{"compound": "CsLaTe2", "space_group": "R-3m", "system": "(11-20) surface, 14.1 Å film", "method": "BEEF-vdW", "remark": "doubtful: it includes the strain energy of another functional's geometry", "surface energy σ [J/m²]": 0.42}